First-principles data

[HSE06 on r²SCAN+rVV10 geometries] SrTiO3 (perovskite, 4 f.u. cell, 1 Hf in place of Ti), stress-free (remark: not checked against measurements): energy relative to 0.75 perovskite SrTiO3 + 0.25 perovskite SrHfO3 = 50.9 meV per formula unit